First-principles data

formula  symmetry  functional  net magnetic moment [μB/atom]
Ti8FeCu3  P4/mmm, #123  DFT-r2SCAN  0.00
HfMn6Ga6  Imm2, #44  DFT-r2SCAN  0.00
C14 Laves phase NbFe2  -  DFT-r2SCAN  1.48
Tl4AgNp3O12  Im-3m  DFT-r2SCAN  0.00
Hf2CrGe2  P4/mbm, #127  DFT-r2SCAN  0.00
V5Mn  Cmmm, #65  DFT-r2SCAN  0.00
FePa6Cl15  I4/mmm, #139  r2SCAN+U+rVV10  0.00
La2Ni9Zn  Cmmm, #65  DFT-r2SCAN  0.17
SrMnRhP2  I-4m2, #119  DFT-r2SCAN  0.00
WNi3Rh4  Pmma  DFT-r2SCAN  0.33
PuBr3·6H2O  P2/c  r2SCAN+rVV10  0.23
Mo2Mn3Si  R-3m, #166  DFT-r2SCAN  0.00
BaVMoO6  C2, #5  r2SCAN+U  0.11
Rb2TlCeSe4  P2/m, #10  r2SCAN+rVV10  0.00
Cr3P  I-4, #82  DFT-r2SCAN  0.00
FePd2Pt8  C2/m, #12  DFT-r2SCAN  0.57
Ac3Cu2RuO9  C2/m, #12  DFT-r2SCAN  0.00
Y3Ga3V2O12  C2/c, #15  r2SCAN+U  0.00
Tl3Ce3ZrSe8  R-3m, #166  r2SCAN+rVV10  0.20
K4LaPu3O12  I4/mmm, #139  DFT-r2SCAN  0.25
La3Sc2Zn3  Immm  DFT-r2SCAN  0.00
RhPt12Sn3  P4/mmm, #123  DFT-r2SCAN  0.21
RbHg2RuBr8  P-1  r2SCAN+rVV10  0.08
V2Ni5Pt5  C2/m, #12  DFT-r2SCAN  0.09
Na5RhO5  C2/m, #12  DFT-r2SCAN  0.00
Li2MnSn3O8  R-3m, #166  r2SCAN+U  0.00
Ti5MoPt2  I4/mmm, #139  DFT-r2SCAN  0.00
CsLiPuO3  P2_1/m, #11  DFT-r2SCAN  0.67
Ba2CuRuO6  I4/mmm, #139  r2SCAN+U  0.00
BaLaCuO4  I4mm, #107  DFT-r2SCAN  0.00
HfW2Fe9  R-3m, #166  DFT-r2SCAN  1.72
Sr3LaZnRuO8  Amm2  DFT-r2SCAN  0.00